Computed values

Task: estimate the DFT (PBEsol) result for the tetragonal PdLi₂H₄(101) surface in I4/mmm (thickness t = 3.7 Å).
Answer: ionization energy 5.8 eV

Task: estimate the optB88-vdW result for a 2D sheet of 3R-molybdenum diselenide (2L).
Answer: electron band mass 0.56 m0